DFT results

1. C5H5AgO4 [C2/c]: r2SCAN+rVV10 compression modulus 13 GPa
2. CuZrY [Cmcm]: r2SCAN imaginary part of the interband dielectric function at 0.5 eV 83, imaginary part of the interband dielectric function at 0.75 eV 58, imaginary part of the interband dielectric function at 1 eV 41, imaginary part of the interband dielectric function at 1.25 eV 30, imaginary part of the interband dielectric function at 1.5 eV 24, imaginary part of the interband dielectric function at 2 eV 18